wurtzite LiF, under biaxial strain of +2% in the (11$\bar{2}$0) plane, other dimensions fixed | GW (G0W0 from PBE) | theoretical band-gap energy 11.82 eV; vs lab value: unstrained LiF (Fm-3m): band gap 13.6 eV (direct, at zone centre)
C1 Mo5 N7 Ti3 (Cm), +3.6% biaxial strain parallel to (010) | DFT-PBE | volume per atom 10.5 Å³ per atom